Within PET-MAD-S 1.6 (machine-learned potential), KLaTiNbO6 [F-43m] (+1.6% uniaxial strain along [111]) is found to have an energy relative to the unstrained cell of 1.466 meV/atom and a uniaxial stress, positive in tension of 2.575 GPa. Within GGA-PBE, AlGaNP [Pm] (+0.75% shear strain between [001] and [100]) is found to have an energy relative to the unstrained cell of 0.139 meV/atom and a shear stress of 0.386 GPa. Fe<sub>2</sub>PtNi<sub>5</sub> [Pmmm] (-1% biaxial strain parallel to (001)) was studied in EAM (force field), where its energy relative to the unstrained cell equals 1.056 meV/atom and its mean in-plane stress, positive in tension equals -1.562 GPa. An ultrathin sheet of HfTiS<sub>2</sub>Se<sub>2</sub> (uniaxial strain of +1% parallel to the shortest primitive vector) was studied in GGA-PBE, where its energy relative to the unstrained cell equals 0.870 meV/atom and its uniaxial stress, positive in tension equals 0.727 N/m. Within GGA-PBEsol, TiSn<sub>2</sub>Si<sub>3</sub>O<sub>12</sub> [P2] (+2% biaxial strain parallel to (100), zero out-of-plane strain) is found to have an energy relative to the unstrained cell of 1.927 meV/atom and a mean in-plane stress, positive in tension of 1.018 GPa. Within GGA-PBEsol, Mg<sub>2</sub>CdZn<sub>3</sub>O<sub>6</sub> [Pmmm] (+0.8% biaxial strain parallel to (001)) is found to have an energy relative to the unstrained cell of 1.144 meV/atom and a mean in-plane stress, positive in tension of 2.404 GPa. Be<sub>2</sub>ZnCdO<sub>4</sub> [Pm] (under uniaxial strain of -0.5% in the [100] direction) was studied in GGA-PBEsol, where its energy relative to the unstrained cell equals 0.188 meV/atom and its uniaxial stress, positive in tension equals -0.872 GPa. NbMo<sub>3</sub>N<sub>4</sub> [C2/m] (-0.5% biaxial strain parallel to (010)) was studied in PET-MAD-S 1.6 (machine-learned potential), where its energy relative to the unstrained cell equals 0.835 meV/atom and its mean in-plane stress, positive in tension equals -2.628 GPa. SnSiGe<sub>2</sub> [P3m1] (+1.6% biaxial strain parallel to (0001), zero out-of-plane strain) was studied in DFT-LDA, where its energy relative to the unstrained cell equals 6.017 meV/atom and its mean in-plane stress, positive in tension equals 2.335 GPa. phase III KNO<sub>3</sub> (under uniaxial strain of +2% in the [1-100] direction) was studied in DFT-LDA (remark: doubtful: it relaxed to a cell whose proportions differ from the given one's by over 8%), where its energy relative to the unstrained cell equals 0.622 meV/atom and its uniaxial stress, positive in tension equals 0.812 GPa. SnGeO<sub>2</sub> [P4/nmm] (under uniaxial strain of +3% in the [110] direction) was studied in rev-vdW-DF2, where its energy relative to the unstrained cell equals 7.954 meV/atom and its uniaxial stress, positive in tension equals 5.400 GPa. LiCo<sub>2</sub>S<sub>2</sub>O<sub>2</sub> [Cm] (+1.6% biaxial strain parallel to (001)) was studied in GGA-PBEsol, where its energy relative to the unstrained cell equals 2.532 meV/atom and its mean in-plane stress, positive in tension equals 2.407 GPa. InAlO3 [R32] (+1.5% uniaxial strain along [1-100]) was studied in DFT-LDA, where its energy relative to the unstrained cell equals 1.917 meV/atom and its uniaxial stress, positive in tension equals 3.923 GPa. In<sub>2</sub>AlAs<sub>2</sub>Sb [Imm2] (under uniaxial strain of +1.2% in the [001] direction) was studied in GGA-PBE, where its energy relative to the unstrained cell equals 0.641 meV/atom and its uniaxial stress, positive in tension equals 0.581 GPa. c-BP (+0.8% biaxial strain parallel to (001)) was studied in GFN1-xTB (tight binding), where its energy relative to the unstrained cell equals 1.605 meV/atom and its mean in-plane stress, positive in tension equals 2.658 GPa. Within PET-OMat-S (machine-learned potential), PdNi<sub>6</sub> [Immm] (+1.6% biaxial strain parallel to (010)) is found to have an energy relative to the unstrained cell of 3.226 meV/atom and a mean in-plane stress, positive in tension of 2.648 GPa. Within PET-MAD-S 1.6 (machine-learned potential), W<sub>2</sub>MoO<sub>9</sub> [Cmmm] (under uniaxial strain of +0.8% in the [001] direction) is found to have an energy relative to the unstrained cell of 1.451 meV/atom and a uniaxial stress, positive in tension of 3.914 GPa. Within WC, InGa<sub>2</sub>AlO<sub>6</sub> [R3] (-1.5% biaxial strain parallel to (0001)) is found to have an energy relative to the unstrained cell of 6.577 meV/atom and a mean in-plane stress, positive in tension of -6.981 GPa. Sn3SiGe4 [P-43m] (+0.8% biaxial strain in the (001) plane) was studied in PET-MAD-S 1.6 (machine-learned potential), where its energy relative to the unstrained cell equals 0.856 meV/atom and its mean in-plane stress, positive in tension equals 0.644 GPa. CsSrBr<sub>3</sub> [Pnma] (under uniaxial strain of -2.25% in the [010] direction) was studied in GGA-PBEsol, where its energy relative to the unstrained cell equals 1.735 meV/atom and its uniaxial stress, positive in tension equals -0.579 GPa. Within SevenNet-l3i5 (machine-learned potential), matlockite PbFCl (+3% biaxial strain parallel to (001), zero out-of-plane strain) is found to have an energy relative to the unstrained cell of 11.23 meV/atom and a mean in-plane stress, positive in tension of 2.698 GPa. Within PET-OMat-S (machine-learned potential), CdHg<sub>2</sub>Zn<sub>3</sub>O<sub>6</sub> [Cm] (-3% biaxial strain parallel to (100)) is found to have an energy relative to the unstrained cell of 8.801 meV/atom and a mean in-plane stress, positive in tension of -3.128 GPa. Al<sub>2</sub>PSb [R3m] (-1.5% biaxial strain parallel to (10-10), zero out-of-plane strain) was studied in GGA-PBEsol, where its energy relative to the unstrained cell equals 5.836 meV/atom and its mean in-plane stress, positive in tension equals -2.554 GPa. Fe<sub>7</sub>Ni [P4/mmm] (shear strain of +4.5% between the [110] and [001] directions) was studied in EAM (force field), where its energy relative to the unstrained cell equals 9.936 meV/atom and its shear stress equals 5.959 GPa. Within PET-MAD-S 1.6 (machine-learned potential), Na2NiO2 [Immm] (+2% uniaxial strain along [100]) is found to have an energy relative to the unstrained cell of 3.542 meV/atom and a uniaxial stress, positive in tension of 4.681 GPa. Within GFN1-xTB (tight binding), wurtzite GaP (-1.5% biaxial strain parallel to (0001)) is found to have an energy relative to the unstrained cell of 5.204 meV/atom and a mean in-plane stress, positive in tension of -2.526 GPa. Within GGA-PBEsol, alumotantite (AlTaO<sub>4</sub>) (-0.5% biaxial strain parallel to (001)) is found to have an energy relative to the unstrained cell of 0.778 meV/atom and a mean in-plane stress, positive in tension of -2.191 GPa. Within GGA-PBE, In<sub>5</sub>Sb<sub>3</sub>As<sub>2</sub> [I-4m2] (-2.25% biaxial strain parallel to (001), zero out-of-plane strain) (remark: doubtful) is found to have an energy relative to the unstrained cell of 10.35 meV/atom. Within GGA-PBEsol, Sn<sub>2</sub>Sb<sub>2</sub>Se<sub>5</sub> [Cm] (+2.4% biaxial strain parallel to (001)) (remark: doubtful) is found to have an energy relative to the unstrained cell of 8.994 meV/atom. Within MACE-MPA-0 (machine-learned potential), Mn<sub>2</sub>FeNi<sub>9</sub> [Cmmm] (-1% biaxial strain parallel to (001)) is found to have an energy relative to the unstrained cell of 2.137 meV/atom and a mean in-plane stress, positive in tension of -3.103 GPa. Within GGA-PBEsol, Na<sub>2</sub>In<sub>2</sub>GeS<sub>6</sub> [Cc] (under uniaxial strain of +1.6% in the [001] direction) is found to have an energy relative to the unstrained cell of 0.599 meV/atom and a uniaxial stress, positive in tension of 0.574 GPa. Within PBE+D3, Cd2STe [P3m1] (+1% uniaxial strain along [11-20]) is found to have an energy relative to the unstrained cell of 0.322 meV/atom and a uniaxial stress, positive in tension of 0.367 GPa.